Simulation summary

Calculations on wurtzite-structure AlN with 8.33% of its cation sites occupied by Gd ((0001) film, biaxial strain ε = +1%, one Al44Gd4N48 quasirandom cell, no domain walls) with DFT-LDA (remark: not checked against measurements) yield an elastic constant C11 of 333 GPa, an elastic constant C12 of 132 GPa, an elastic constant C13 of 117 GPa, an elastic constant C33 of 298 GPa and an elastic constant C44 of 106 GPa.
With r2SCAN meta-GGA, we obtain for wurtzite GaN co-doped with Ca (8.33% of cation sites) and Si (8.33% of cation sites) (single-domain, fully relaxed Ga40Ca4Si4N48 supercell, one special quasi-random structure) (remark: not checked against measurements) an elastic constant C11 of 317 GPa, an elastic constant C12 of 123 GPa, an elastic constant C13 of 102 GPa, an elastic constant C33 of 339 GPa and an elastic constant C44 of 84 GPa.
Calculations on wurtzite-structure Al0.75Sc0.25N with 8.33% of its cation sites occupied by La ((0001) film, biaxial strain ε = -1%, one Al32Sc12La4N48 quasirandom cell, no domain walls) with r2SCAN+rVV10 (remark: not checked against measurements) yield an elastic constant C11 of 279 GPa, an elastic constant C12 of 151 GPa, an elastic constant C13 of 119 GPa, an elastic constant C33 of 248 GPa and an elastic constant C44 of 77 GPa.
Calculations on wurtzite ZnO with Mg on 50% of the cation sites, with the dopants filling whole columns along c (stress-free, Zn24Mg24O48 cell, single domain) with DFT (PBEsol) (remark: not checked against measurements) yield an elastic constant C11 of 195 GPa, an elastic constant C12 of 111 GPa, an elastic constant C13 of 99 GPa, an elastic constant C33 of 177 GPa and an elastic constant C44 of 43 GPa.
With r2SCAN+rVV10, we obtain for polar orthorhombic (Pca21) HfO2 with Sc on 12.5% of the cation sites and compensating vacancies on 3.12% of the O sites ((111) film at -2% biaxial strain, one quasi-random Hf28Sc4O62 cell, single domain, axis 1 the long one and 3 along the polarization as counted from fluorite) (remark: not checked against measurements) an elastic constant C11 of 408 GPa, an elastic constant C22 of 420 GPa, an elastic constant C33 of 411 GPa, an elastic constant C23 of 146 GPa, an elastic constant C13 of 130 GPa and an elastic constant C12 of 172 GPa.
Calculations on wurtzite AlN with Lu on 33.3% of the cation sites ((0001) film at -1% biaxial strain, one quasi-random Al32Lu16N48 cell, single domain) with r2SCAN+rVV10 (remark: not checked against measurements) yield an elastic constant C11 of 291 GPa, an elastic constant C12 of 145 GPa, an elastic constant C13 of 131 GPa, an elastic constant C33 of 248 GPa and an elastic constant C44 of 82 GPa.
Calculations on polar Pca2₁ orthorhombic Hf0.5Zr0.5O2 (biaxially strained (+3%) (101) film, one Hf16Zr16O64 special quasi-random supercell, monodomain state, direction 1 the long axis and direction 3 the polar axis, with P measured from fluorite) with DFT (PBEsol) (remark: not checked against measurements) yield an elastic constant C11 of 230 GPa, an elastic constant C22 of 354 GPa, an elastic constant C33 of 350 GPa, an elastic constant C23 of 95 GPa, an elastic constant C13 of 53 GPa and an elastic constant C12 of 53 GPa.
With HSE06 hybrid DFT, we obtain for wurtzite-structure GaN with 8.33% of its cation sites occupied by Er (single-domain, fully relaxed Ga44Er4N48 supercell, one special quasi-random structure) (remark: not checked against measurements) an elastic constant C11 of 328 GPa, an elastic constant C12 of 133 GPa, an elastic constant C13 of 107 GPa, an elastic constant C33 of 335 GPa and an elastic constant C44 of 90 GPa.
Calculations on wurtzite GaN co-doped with Ca (12.5% of cation sites) and Hf (12.5% of cation sites) (single-domain, fully relaxed Ga36Ca6Hf6N48 supercell, one special quasi-random structure) with DFT (PBEsol) (remark: not checked against measurements) yield an elastic constant C11 of 257 GPa, an elastic constant C12 of 125 GPa, an elastic constant C13 of 106 GPa, an elastic constant C33 of 237 GPa and an elastic constant C44 of 69 GPa.
Calculations on wurtzite-structure AlN with 4.17% of its cation sites occupied by B ((0001) film, biaxial strain ε = 0%, one Al46B2N48 quasirandom cell, no domain walls) with r2SCAN meta-GGA (remark: not checked against measurements) yield an elastic constant C11 of 414 GPa, an elastic constant C12 of 139 GPa, an elastic constant C13 of 107 GPa, an elastic constant C33 of 392 GPa and an elastic constant C44 of 125 GPa.
Calculations on wurtzite AlN with Y on 50% of the cation sites (stress-free, one quasi-random Al24Y24N48 cell, single domain) with HSE06 hybrid DFT (remark: not checked against measurements) yield an elastic constant C11 of 207 GPa, an elastic constant C12 of 123 GPa, an elastic constant C13 of 114 GPa, an elastic constant C33 of 172 GPa and an elastic constant C44 of 79 GPa.
Calculations on polar orthorhombic (Pca21) Hf0.5Zr0.5O2 with Lu on 6.25% of the cation sites and compensating vacancies on 1.56% of the O sites (stress-free, one quasi-random Hf15Zr15Lu2O63 cell, single domain, axis 1 the long one and 3 along the polarization as counted from fluorite) with r2SCAN+rVV10 (remark: not checked against measurements) yield an elastic constant C11 of 379 GPa, an elastic constant C22 of 390 GPa, an elastic constant C33 of 385 GPa, an elastic constant C23 of 129 GPa, an elastic constant C13 of 118 GPa and an elastic constant C12 of 152 GPa.
With r2SCAN meta-GGA, we obtain for wurtzite-structure Zn0.67Mg0.33O with 8.33% of its cation sites occupied by Ca (single-domain, fully relaxed Zn28Mg16Ca4O48 supercell, one special quasi-random structure) (remark: not checked against measurements) an elastic constant C11 of 192 GPa, an elastic constant C12 of 115 GPa, an elastic constant C13 of 102 GPa, an elastic constant C33 of 165 GPa and an elastic constant C44 of 43 GPa.
Calculations on wurtzite GaN with Ge on 12.5% of the cation sites and compensating vacancies on 4.17% of the cation sites (stress-free, one quasi-random Ga40Ge6N48 cell, single domain) with HSE06 hybrid DFT (remark: not checked against measurements) yield an elastic constant C11 of 341 GPa, an elastic constant C12 of 122 GPa, an elastic constant C13 of 88 GPa, an elastic constant C33 of 369 GPa and an elastic constant C44 of 94 GPa.
Calculations on wurtzite AlN with Mg on 4.17% of the cation sites and Ge on 4.17% of the cation sites (stress-free, one quasi-random Al44Mg2Ge2N48 cell, single domain) with r2SCAN meta-GGA (remark: not checked against measurements) yield an elastic constant C11 of 395 GPa, an elastic constant C12 of 135 GPa, an elastic constant C13 of 103 GPa, an elastic constant C33 of 375 GPa and an elastic constant C44 of 119 GPa.
Calculations on polar orthorhombic (Pca21) ZrO2 with Nb on 12.5% of the cation sites and compensating vacancies on 3.12% of the cation sites (stress-free, one quasi-random Zr27Nb4O64 cell, single domain, axis 1 the long one and 3 along the polarization as counted from fluorite) with DFT (PBEsol) (remark: not checked against measurements) yield an elastic constant C11 of 311 GPa, an elastic constant C22 of 322 GPa, an elastic constant C33 of 317 GPa, an elastic constant C23 of 98 GPa, an elastic constant C13 of 82 GPa and an elastic constant C12 of 112 GPa.